copper dialuminide (space group I4/mcm, tetragonal), Mn-C pair (Mn on Cu's site and interstitial C), θ phase structure, 96-site supercell by r2SCAN -> Mn–C separation in the most stable configuration found 2.15 Å